DFT results

## Ti3Pd3SiGe2 [P-62m]
LAK results
remark: doubtful: it includes the strain energy of another functional's geometry
formation energy from the elements: -0.63 eV per atom